DFT results

| Compound | System | Method | Distance from the F atom to its nearest neighbour, Ta (charge -1) [Å] |
|---|---|---|---|
| B-tantala | F(i) | HSE06 hybrid DFT | 2.05 |